Simulation summary

According to r²SCAN on HSE06 geometries, the (O_N + Mg_B) complex in h-boron nitride (space group P6_3/mmc) (at the measured lattice, charge +1, spin 1/2, about Cs symmetry, nucleus: N with 3 B at 1.44 to 1.45 Å, 2.43 Å from the atom with the most spin, mean of 2 alike, the higher in isotropic coupling's size of 2 such) has a C_Q(¹⁴N) of 0.16 MHz and a spin density integrated over the atom's Voronoi cell of 0.030 electrons.